Simulation summary

compound	symmetry	functional	energy of formation [eV/atom]
Ca2AsI	R-3m	DFT-r2SCAN	-1.65